rock-salt ScS (Fm-3m), r2SCAN structure / LAK + Boltzmann transport with a constant mean free path (remark: not checked against measurements) / [ρ(B) − ρ(0)]/ρ(0) (orbital, B ⊥ J, mean of three axes, Bλ = 100 T nm): 0.77 % / [ρ(B) − ρ(0)]/ρ(0) (orbital, B ⊥ J, mean of three axes, Bλ = 1000 T nm): 11 % / orbital LMR at B × MFP = 100 T nm (mean of three axes): 0.51 % / orbital LMR at B × MFP = 1000 T nm (mean of three axes): 4.0 %
Zr2Cu (C2/m), r2SCAN structure, axes b < c < a / r2SCAN + SOC + Boltzmann transport with a constant mean free path (remark: not checked against measurements) / [ρ(B) − ρ(0)]/ρ(0) (orbital, B ⊥ J, mean of three axes, Bλ = 100 T nm): 1.8 % / [ρ(B) − ρ(0)]/ρ(0) (orbital, B ⊥ J, mean of three axes, Bλ = 1000 T nm): 50 % / orbital LMR at B × MFP = 100 T nm (mean of three axes): 1.1 % / orbital LMR at B × MFP = 1000 T nm (mean of three axes): 26 %
orthorhombic LaAuAl (No. 62), r2SCAN-relaxed structure, b < c < a / LAK + Boltzmann transport with a constant mean free path (remark: not checked against measurements) / [ρ(B) − ρ(0)]/ρ(0) (orbital, B ⊥ J, mean of three axes, Bλ = 100 T nm): 3.1 % / [ρ(B) − ρ(0)]/ρ(0) (orbital, B ⊥ J, mean of three axes, Bλ = 1000 T nm): 67 % / orbital LMR at B × MFP = 100 T nm (mean of three axes): 1.4 % / orbital LMR at B × MFP = 1000 T nm (mean of three axes): 28 %
cubic Ir$_{3}$Ge$_{7}$ (No. 229), at the r2SCAN equilibrium geometry / PBEsol + Boltzmann transport with a constant mean free path (remark: not checked against measurements) / [ρ(B) − ρ(0)]/ρ(0) (orbital, B ⊥ J, mean of three axes, Bλ = 100 T nm): 5.1 % / [ρ(B) − ρ(0)]/ρ(0) (orbital, B ⊥ J, mean of three axes, Bλ = 1000 T nm): 170 % / orbital LMR at B × MFP = 100 T nm (mean of three axes): 1.8 % / orbital LMR at B × MFP = 1000 T nm (mean of three axes): 8.2 %
delta-AuSn (No. 194), at the r2SCAN equilibrium geometry / PBEsol + Boltzmann transport with a constant mean free path (remark: not checked against measurements) / [ρ(B) − ρ(0)]/ρ(0) (orbital, B ⊥ J, mean of three axes, Bλ = 100 T nm): 0.80 % / [ρ(B) − ρ(0)]/ρ(0) (orbital, B ⊥ J, mean of three axes, Bλ = 1000 T nm): 28 % / orbital LMR at B × MFP = 100 T nm (mean of three axes): 0.39 % / orbital LMR at B × MFP = 1000 T nm (mean of three axes): 13 %
tetragonal Nb$_{3}$Si (No. 82), at the r2SCAN equilibrium geometry / r2SCAN + Boltzmann transport with a constant mean free path (remark: not checked against measurements) / [ρ(B) − ρ(0)]/ρ(0) (orbital, B ⊥ J, mean of three axes, Bλ = 100 T nm): 4.1 % / [ρ(B) − ρ(0)]/ρ(0) (orbital, B ⊥ J, mean of three axes, Bλ = 1000 T nm): 85 % / orbital LMR at B × MFP = 100 T nm (mean of three axes): 1.6 % / orbital LMR at B × MFP = 1000 T nm (mean of three axes): 26 %
orthorhombic IrIn$_{2}$ (No. 70), relaxed using the r2SCAN functional, a the shortest axis and c the longest / r2SCAN + SOC + Boltzmann transport with a constant mean free path (remark: not checked against measurements) / [ρ(B) − ρ(0)]/ρ(0) (orbital, B ⊥ J, mean of three axes, Bλ = 100 T nm): 2.9 % / [ρ(B) − ρ(0)]/ρ(0) (orbital, B ⊥ J, mean of three axes, Bλ = 1000 T nm): 77 % / orbital LMR at B × MFP = 100 T nm (mean of three axes): 1.5 % / orbital LMR at B × MFP = 1000 T nm (mean of three axes): 30 %
hexagonal LuRhSn (No. 189), at the r2SCAN equilibrium geometry / r2SCAN + SOC + Boltzmann transport with a constant mean free path (remark: not checked against measurements) / [ρ(B) − ρ(0)]/ρ(0) (orbital, B ⊥ J, mean of three axes, Bλ = 100 T nm): 1.0 % / [ρ(B) − ρ(0)]/ρ(0) (orbital, B ⊥ J, mean of three axes, Bλ = 1000 T nm): 27 % / orbital LMR at B × MFP = 100 T nm (mean of three axes): 0.38 % / orbital LMR at B × MFP = 1000 T nm (mean of three axes): 8.6 %